DFT results

| Formula | System | Method | Remark | net Bader charge of the nitrogen atom in the ground state [e] | net Bader charge of the core-ionized nitrogen atom, core-hole charge included [e] |
|---|---|---|---|---|---|
| β-Si3N4(0001) termination carrying 6.0 NH2 + 6.0 NH per nm² | surface N atom (bonded to 2 H and Si, and to Cr of the adsorbate; donating an H bond to N; level with the adsorbate-free surface's top heavy atom) beside the adsorbed product of the step Cr(CO)6 → Cr(CO)5* + CO, surface concentration Γ = 0.67 nm⁻² | r2SCAN on r2SCAN+rVV10 geometries | the product may have lower forms | -1.59 | -1.45 |